Simulation summary

Calculations on Sr$_{2}$Rh$_{3}$Ga (space group R-3m) (wavelength: 1000, thickness: 10) with r²SCAN yield a yellowness b* of 7, a chroma C* of 8, a share of sunlight that a flat surface absorbs of 40 %, a transmittance of daylight through a film 10 nm thick of 25 %, a width of the hyperbolic range of photon energy of 0.00 eV and a contrast of the reflectance between polarisations at 1000 nm of 12 points.
With r²SCAN, we obtain for BiTa$_{7}$O$_{19}$ (space group P-6c2) a shear modulus of 36 GPa and a Young's modulus of 101 GPa.